r2SCAN predicts that CdHg2ZnTe3S in Pm has a volume per atom of 31 A^3/atom.